Calculated properties

gaseous In(OEt)3 was studied in PBE0-D3(BJ), where its distance from the central In to the ligand O atom equals 1.979 Å, its intrinsic atomic orbital charge on the central In equals 1.32 e and its atoms-in-molecules (AIM) charge of the central In atom equals 1.82 e.
the second transition state in the aqueous cleavage of the In-O bond of In(OH)F(H2O)-OIn(OH)2(H2O) (a cluster model of In2O3) by HF (3 further explicit waters, etchant at 1 mol/L, a path on which the metal first binds the new group; at this point: In-O breaks) was studied in B3LYP-D4/C-PCM, where its r(In–O_leaving) equals 3.053 Å and its magnitude of the unstable-mode frequency equals 102 cm-1.
the third transition state in the aqueous cleavage of the In-O bond of In(OH)2(H2O)-OGa(OH)2(H2O) (a cluster model of an oxide of In, Ga, Zn or Sn, such as IGZO or ITO) by HF2⁻ (3 further explicit waters, etchant at 1 mol/L, a path on which the metal first binds the new group; at this point: In-O breaks) was studied in B3LYP-D4/C-PCM, where its r(In–O_leaving) equals 3.331 Å and its magnitude of the unstable-mode frequency equals 64 cm-1.
Within B3LYP-D4/C-PCM, the transition state in the aqueous cleavage of the In-O bond of In(OH)2(H2O)-OZn(OH)(H2O)2 (a cluster model of an oxide of In, Ga, Zn or Sn, such as IGZO or ITO) by OH⁻ (3 further explicit waters, etchant at 1 mol/L, hydrolysis; at this point: In-O breaks) is found to have a r(In–O_leaving) of 3.021 Å and a magnitude of the unstable-mode frequency of 101 cm-1.
Within ωB97X-D3(BJ), gaseous In(acac)3 (name: tris(acetylacetonato)indium) is found to have a distance from central In to ligand O of 2.135 Å, a min ∠O-In-O of 86 ° and a θ_max(O–In–O) of 176 °.
Within B3LYP-D4/C-PCM, the second intermediate in the aqueous cleavage of the In-O bond of In(OH)2(H2O)-OSn(OH)3 (a cluster model of an oxide of In, Ga, Zn or Sn, such as IGZO or ITO) by oxalic acid (3 further explicit waters, etchant at 1 mol/L, a path on which the metal first binds the new group; at this point: with the bond whole and a new group other than water on the metal) is found to have a r(In–O_leaving) of 2.202 Å.
the second transition state in the aqueous cleavage of the In-O bond of In(OH)2(H2O)-OGa(OH)2(H2O) (a cluster model of an oxide of In, Ga, Zn or Sn, such as IGZO or ITO) by F⁻ (3 further explicit waters, etchant at 1 mol/L, a path on which the metal first binds the new group; at this point: In-O breaks) was studied in B3LYP-D4/C-PCM, where its r(In–O_leaving) equals 2.866 Å and its magnitude of the unstable-mode frequency equals 131 cm-1.
Within B3LYP-D4/C-PCM, the second intermediate in the aqueous cleavage of the In-O bond of In(OH)2(H2O)-OSi(OH)3 (a cluster model of a silicate of In) by F⁻ (3 further explicit waters, etchant at 1 mol/L, a path on which the metal first binds the new group; at this point: with the bond whole and a new group other than water on the metal) is found to have a r(In–O_leaving) of 2.370 Å, an In-F bond length (entering group) of 2.094 Å and a ∠(new bond, bond to LG) of 179 °.